Computed values

transfer of CH₃ from Al(acac)(CH₃)* to the surface, forming Al(acac)* and CH₃*, on Pt(111), acac: acetylacetonate / harmonic transition-state theory on rev-vdW-DF2 (remark: this method missed its lab check on barriers) / log10 k_fwd (s⁻¹) at 200 °C: 11.6 / log10 k_fwd (s⁻¹) at 300 °C: 11.8 / log10 k_fwd (s⁻¹) at 400 °C: 12.0 / 300 °C reverse rate constant per site at unit coverages, log10(k/s⁻¹): 8.1
dissociation of adsorbed CH₃CH₂OH into adsorbed CH₃CHOH and H on CH₂CHCH₂-precovered Rh(111) (3.0 CH₂CHCH₂ per nm²), lateral cell area: 1.01 nm² / harmonic transition-state theory on RPBE//rev-vdW-DF2 (remark: the reactant is unbound in this method, so this means little) / log10 k_fwd (s⁻¹) at 200 °C: 1.5 / log10 k_fwd (s⁻¹) at 300 °C: 3.3 / log10 k_fwd (s⁻¹) at 400 °C: 4.5
CoH(PF₃)₃* fragmentation step giving CoH(PF₃)₂* + PF₃* on a CoSi₂(110) slab with an Co/Si mixed termination / harmonic transition-state theory on rev-vdW-DF2 (remark: this method missed its lab check on barriers) / log10 k_fwd (s⁻¹) at 200 °C: 5.1 / log10 k_fwd (s⁻¹) at 300 °C: 6.6 / log10 k_fwd (s⁻¹) at 400 °C: 7.6 / 300 °C reverse rate constant per site at unit coverages, log10(k/s⁻¹): 0.9
elementary step *SiClI₃ → *SiI₃ + *Cl on tetragonal-phase MoSi₂(110) with mixed Mo/Si termination / harmonic transition-state theory on r2SCAN+rVV10//rev-vdW-DF2 (remark: the same calculation in rev-vdW-DF2 missed its lab check on barriers) / log10 k_fwd (s⁻¹) at 200 °C: 6.5 / log10 k_fwd (s⁻¹) at 300 °C: 7.6 / log10 k_fwd (s⁻¹) at 400 °C: 8.3 / 300 °C reverse rate constant per site at unit coverages, log10(k/s⁻¹): 2.4 / log₁₀ of the surface reaction probability per collision from the gas phase at 300 °C: 0.0
surface reaction HCl(a) → Cl(a) + H(a) over Al-terminated Al₃Ti(110) precovered by Cl at 11.4 per nm², lateral cell area: 1.4 nm² / harmonic transition-state theory on RPBE//rev-vdW-DF2 (remark: the surface itself rearranges; the layer rearranges into a lower form than its reference; an adsorbed state may be short-lived; the layer has a lower arrangement that the search missed; counts from the reactant's rearranged layer; the top may be too high, as its layer is in a higher form than the reactant's; may include a further rebuilding of the surface) / log10 k_fwd (s⁻¹) at 200 °C: 1.1 / log10 k_fwd (s⁻¹) at 300 °C: 2.8 / log10 k_fwd (s⁻¹) at 400 °C: 4.1 / 300 °C reverse rate constant per site at unit coverages, log10(k/s⁻¹): 3.3
dissociation of adsorbed Al(N(CH₃)₂)F into adsorbed AlF and N(CH₃)₂ on Al-terminated Ni₂Al₃(101̄1) / harmonic transition-state theory on rev-vdW-DF2 (remark: this method missed its lab check on barriers) / log10 k_fwd (s⁻¹) at 200 °C: 4.9 / log10 k_fwd (s⁻¹) at 300 °C: 6.3 / log10 k_fwd (s⁻¹) at 400 °C: 7.3 / 300 °C reverse rate constant per site at unit coverages, log10(k/s⁻¹): 4.3
splitting of Al(CH₃)F* into AlF* and CH₃* on the NiAl(100) surface with aluminum as the outermost layer / harmonic transition-state theory on RPBE//rev-vdW-DF2 / log10 k_fwd (s⁻¹) at 200 °C: 6.1 / log10 k_fwd (s⁻¹) at 300 °C: 7.2 / log10 k_fwd (s⁻¹) at 400 °C: 7.9 / 300 °C reverse rate constant per site at unit coverages, log10(k/s⁻¹): 3.5
SiHN(CH₃)₂* → SiN(CH₃)₂* + H* on the Sc/Si-terminated ScSi(010) surface (lattice constants c < a < b) / harmonic transition-state theory on RPBE//rev-vdW-DF2 / log10 k_fwd (s⁻¹) at 200 °C: 9.1 / log10 k_fwd (s⁻¹) at 300 °C: 9.9 / log10 k_fwd (s⁻¹) at 400 °C: 10.4 / 300 °C reverse rate constant per site at unit coverages, log10(k/s⁻¹): 7.4
the reaction IrCl(CO)3* → IrCl(CO)2* + CO* on Al/Ir-terminated IrAl(110) precovered with 5.9 CH3 per nm², 1.02 nm² cell / harmonic transition-state theory on optB88-vdW//rev-vdW-DF2 (remark: the same calculation in rev-vdW-DF2 missed its lab check on clean surfaces' barriers; may be too fast, as any rise to the separated fragments isn't counted) / log10 k_fwd (s⁻¹) at 200 °C: 8.4 / log10 k_fwd (s⁻¹) at 300 °C: 9.2 / log10 k_fwd (s⁻¹) at 400 °C: 9.7 / log10 of the reactive sticking probability at 300 °C, assuming no blocking by the layer: 0.0
reaction HfCp2Cl* → HfCpCl* + (Cp)* on Hf/N-terminated HfN(100) / harmonic transition-state theory on RPBE//rev-vdW-DF2 / log10 k_fwd (s⁻¹) at 200 °C: 12.4 / log10 k_fwd (s⁻¹) at 300 °C: 12.5 / log10 k_fwd (s⁻¹) at 400 °C: 12.6 / 300 °C reverse rate constant per site at unit coverages, log10(k/s⁻¹): 6.0
dissociation of adsorbed SiH₂I₂ into SiH₂I* and I* on Si-terminated TaSi₂(101̄2) bearing 3.9 N(CH₃)₂ per nm², lateral cell area: 1.53 nm² / harmonic transition-state theory on RPBE//rev-vdW-DF2 (remark: an adsorbed state may be short-lived; it may split as it lands; the layer rearranges into a higher form than its reference, and a lower one may exist; only an estimate, as no saddle converged; the reactant is unbound in this method, so this means little) / log10 k_fwd (s⁻¹) at 200 °C: -12.5 / log10 k_fwd (s⁻¹) at 300 °C: -8.2 / log10 k_fwd (s⁻¹) at 400 °C: -5.2
the reaction SiH2Cl2* → SiHCl2* + H* on Si-terminated C54-TiSi2(111) precovered with 5.9 I per nm², 1.36 nm² cell / harmonic transition-state theory on rev-vdW-DF2 (remark: this method missed its lab check on clean surfaces' barriers; the surface itself rearranges; the layer rearranges into a lower form than its reference; the layer has a lower arrangement that the search missed; counts from the reactant's rearranged layer; the top may be too high, as its layer is in a higher form than the reactant's) / log10 k_fwd (s⁻¹) at 200 °C: -0.4 / log10 k_fwd (s⁻¹) at 300 °C: 1.7 / log10 k_fwd (s⁻¹) at 400 °C: 3.2
reaction Ru(dmbd)(CO)3* → Ru(CH3C(CH2)C(CH2)CH2)(CO)3* + H* on Ru(10-15) precovered with 5.9 O per nm², 1.69 nm² cell, dmbd: 2,3-dimethylbutadiene / harmonic transition-state theory on optB88-vdW//rev-vdW-DF2 (remark: the same calculation in rev-vdW-DF2 missed its lab check on clean surfaces' barriers; the barrier may be too high, as the path starts above the reactants' lowest state; the layer rearranges into a higher form than its reference, and a lower one may exist; the search may have missed a lower arrangement of the layer; may be too fast, as any rise to the separated fragments isn't counted) / log10 k_fwd (s⁻¹) at 200 °C: 0.4 / log10 k_fwd (s⁻¹) at 300 °C: 2.5 / log10 k_fwd (s⁻¹) at 400 °C: 4.0 / log10 of the reactive sticking probability at 300 °C, assuming no blocking by the layer: 0.0
reaction AlH3(N(CH3)3)* → AlH2(N(CH3)3)* + H* on Mo(110) precovered with 2.3 (Cp) per nm², lateral cell area: 1.75 nm² / harmonic transition-state theory on rev-vdW-DF2 (remark: this method missed its lab check on clean surfaces' barriers; it may split as it lands; may be too fast, as any rise to the separated fragments isn't counted) / log10 k_fwd (s⁻¹) at 200 °C: 12.4 / log10 k_fwd (s⁻¹) at 300 °C: 12.6 / log10 k_fwd (s⁻¹) at 400 °C: 12.7
surface reaction CH₃C(CH₂)(CH₃)NH₂* + O* ⟶ CH₃C(CH)(CH₃)NH₂* + OH* on the W(110) slab / harmonic transition-state theory on optB88-vdW//rev-vdW-DF2 (remark: the same calculation in rev-vdW-DF2 missed its lab check on barriers) / log10(kf/s⁻¹) at 200 °C, per site at unit coverages: -0.5 / log10(kf/s⁻¹) at 300 °C, per site at unit coverages: 1.9 / log10(kf/s⁻¹) at 400 °C, per site at unit coverages: 3.6 / 300 °C reverse rate constant per site at unit coverages, log10(k/s⁻¹): 6.9
reaction Zr(Cp)* + H* → Zr* + CpH* on Al-terminated D023-ZrAl3(110) / harmonic transition-state theory on r2SCAN+rVV10//rev-vdW-DF2 (remark: the same calculation in rev-vdW-DF2 missed its lab check on barriers; a lower minimum lies just before the saddle; only an estimate, as no saddle converged) / log10(kf/s⁻¹) at 200 °C, per site at unit coverages: -28.2 / log10(kf/s⁻¹) at 300 °C, per site at unit coverages: -20.9 / log10(kf/s⁻¹) at 400 °C, per site at unit coverages: -15.9